- cubic perovskite TlCaF3: DFT-r2SCAN bulk elastic modulus 59 GPa
- Pt4GeSi3 [Pm]: MACE-MPA-0 (machine-learned potential) bulk elastic modulus 182 GPa
- orthorhombic Cd3HgSTe3 [Pmm2]: Stillinger-Weber (force field) bulk elastic modulus 48 GPa
- hexagonal MgY [P-6m2]: DFT-r2SCAN bulk elastic modulus 35 GPa [experiment: MgY (Pm-3m): bulk modulus = 42 GPa (Voigt average from measured stiffnesses)]